When the (0001) Ru2Pt surface [R-3m] is calculated with DFT-r2SCAN, the WF is 5.3 eV.

We ran DFT-PBEsol on NiPtPb3 [Pnma] and found that its net spin moment is 0.0 Bohr magnetons per atom.